GGA-PBEsol run on GdSb in Fm-3m, Pb substituting for Sb, 1 in 16 finished: DOS within ~0.4 eV of EF = 0.419 states/eV per atom, spin polarisation near the Fermi level = -34.98 %, maximum site-projected spin moment = 6.944 μ_B
SCAN run on Si2CGe in R3m, neutral C-on-Ge antisite, under +0.5% of biaxial strain in the (0001) plane (on the ordered crystal's own axes), 28-atom cell finished: DOS within ~0.4 eV of EF = 0.138 states/eV per atom